DFT results

- monoclinic ZrTe2Br2 [C2/m, no. 12]: hybrid DFT (HSE06) calculated smallest direct band-gap energy Eg,dir 0.82 eV, calculated Eg^SOC 0.71 eV, calculated spin-orbit-corrected direct band-gap energy 0.77 eV
- Cu5PuBr12 [C2/m]: r2SCAN+U+rVV10 magnitude of the Pu spin magnetic moment with spin-orbit coupling 3.95 μB, net spin magnetic moment including spin–orbit interaction 6.85 μB per formula unit